{"formula": "IrAuS4", "sg": "P2/m", "xc": "HSE06", "calculated energy band gap [eV]": 1.15}
{"formula": "NaSbO3", "sg": "Cmcm", "case": "+1% uniaxial strain along [010]", "experiment": "unstrained NaSbO3 (ilmenite, R-3): band gap 3.6 eV", "xc": "r2SCAN", "calculated energy band gap [eV]": 1.55}
{"formula": "Pd5PbGe", "sg": "P4/mmm", "xc": "HSE06", "calculated energy band gap [eV]": 0.00}
{"formula": "Ba2BiI", "sg": "P4/mmm", "xc": "PBEsol", "calculated energy band gap [eV]": 0.00}
{"formula": "normal spinel magnesium aluminium oxide", "case": "[111] axis strained uniaxially by -0.75%", "xc": "WC", "calculated energy band gap [eV]": 5.31}
{"formula": "PbTaNbO6", "sg": "P-1", "case": "P-1 configuration, 67% heteroatomic pairs", "xc": "HSE06", "calculated energy band gap [eV]": 3.97}
{"formula": "BeHg2ZnTe4", "sg": "R3m", "xc": "PBEsol", "calculated energy band gap [eV]": 0.19}
{"formula": "rhombohedral double perovskite Ba2BiSbO6", "case": "(0001) biaxial strain, ε = +1%", "xc": "PBEsol+D3", "calculated energy band gap [eV]": 1.86}